First-principles data

PBEsol on HSE06 geometries gives Y_{Zr}-F_{O} in ordered Hf₀.₅Zr₀.₅O₂ [#7] (polar orthorhombic phase, Hf and Zr in alternate (001) planes, charge -1, spin 1/2, on the O site with 1 Hf and 2 Zr at a mean 2.11 Å, about C1 symmetry, nucleus: Zr with 7 O at 2.07 to 2.22 Å, 3.33 Å from the atom with the most spin) (remark: this charge is never the stable one) a net spin within the atom's Voronoi cell of 0.123 electrons.
DD-PBE0 on HSE06 geometries gives Hᵢ-V_{Al} in theta-Al₂O₃ (charge -1, spin 1/2, on the Al site with 4 O at a mean 1.77 Å, about Cs symmetry, nucleus: Al with 4 O at 1.73 to 1.79 Å, 3.19 Å from the atom with the most spin) a net spin within the atom's Voronoi cell of -0.001 electrons.
DD-PBE0 on HSE06 geometries predicts that V_{N}-Y_{Al} in w-AlN (charge 0, spin 1/2, about Cs symmetry, nucleus: Y with 4 N at 2.16 to 2.85 Å, part of the defect and with the most spin) has a net spin within the atom's Voronoi cell of 0.245 electrons.
hybrid DFT (HSE06) predicts that W on Ga's site in zinc-blende GaAs [F-43m] (charge +1, spin 1, about Td symmetry, nucleus: W with 4 As at 2.46 Å, part of the defect and with the most spin) has a net spin within the atom's Voronoi cell of 1.669 electrons, a Ns↑ − Ns↓ in the atom's PAW sphere of 0.127 electrons, a p contribution to the site's PAW-sphere spin magnetisation of 0.001 electrons, an atomic d spin population ρd (PAW sphere) of 1.330 electrons and a f-projected spin magnetization within the atom's PAW sphere of -0.001 electrons.